First-principles data

crystal	theory	remark	thermodynamic energy threshold E_thr at 0 K [eV]
gas-phase dissociative electron attachment e⁻ + Hf(NMe2)3(OAc) → Hf(NMe2)2(OAc) + NMe2⁻	r2SCAN-D4//ωB97X-D3(BJ)	not checked against measurements	3.53
gas-phase ion-pair formation e⁻ + P(NMe2) → P⁻ + NMe2⁺ (rearranged) + e⁻	ωB97M-V//ωB97X-D3(BJ)	not checked against measurements	7.98
gas-phase dissociative electron attachment e⁻ + Ta(NtBu)Br → TaBr⁻ + NtBu	CCSD(T)//ωB97X-D3(BJ)	not checked against measurements; a ground state's spin is unsure	4.81
the gas-phase dissociative electron attachment e⁻ + Ni(CO)(PF3) → Ni(CO)⁻ + PF3	CCSD(T)//ωB97X-D3(BJ)	not checked against measurements; some of this molecule's thresholds have a large triples correction	0.93